Computed values

Q: What does r2SCAN meta-GGA give for an O vacancy near the interface of amorphous Al2O3 on amorphous In3GaZn2O8 (0.4 Å into the amorphous Al2O3 from interface 2, at a site bonded to 2 Al + 2 Zn) (remark: one site in one model; shallow levels aren't counted; a lower structure may be missing)?
A: The charge state stable throughout the band gap of amorphous In3GaZn2O8 is 2 e.

Q: What does HISS give for V_O with added F near the a-HfO2/a-In3GaZn2O8 interface (0.8 Å into the amorphous HfO2 from interface 1) (remark: one site in one model; shallow levels aren't counted)?
A: The charge state stable throughout the band gap of amorphous In3GaZn2O8 is 1 e.